First-principles data

Calculations on monoclinic indium(II) selenide in C2/m (pressurized to 0.5 GPa) with PBE+D3(BJ) (remark: doubtful: this method may have relaxed the cell to another structure than the given one) yield a longest Se–X distance (X = first-shell neighbor) of 2.865 Å and a volumetric change of -5.447 %.
When unstrained ZnSe (zincblende, F-43m) is measured, the band gap is 2.7 eV (298 K). With PBE0@PBE, we obtain for ZnSe in P63mc (on the lattice of ZnS) a computed direct gap E_g,dir of 3.909 eV.
Calculations on GeSiO₄ in Cmmm (ε_[100] = +2%, uniaxial) with DFT-r2SCAN yield an a of 6.168 Å, a b-axis length of 6.124 Å, a lattice parameter c of 2.757 Å, a density of 5.252 g/cc, a ⟨d_NN⟩ of 1.815 Å and a minimum first-shell coordination distance d_min of Si of 1.786 Å.
Calculations on NaLaTi2O6 in Fm-3m with DFT-r2SCAN yield an electron effective mass m* of 0.60 m₀.